First-principles data

[HSE] Mg2LaAs2 in No. 164: elastic stiffness constant C33 = 108.0 GPa, elastic stiffness constant C44 = 51.64 GPa, Poisson's ratio (Voigt–Reuss–Hill average) = 0.245, polycrystalline longitudinal elastic wave velocity vl = 5.079 km s⁻¹, transverse elastic wave velocity in the polycrystal = 2.953 km s⁻¹, θD^el = 338.1 K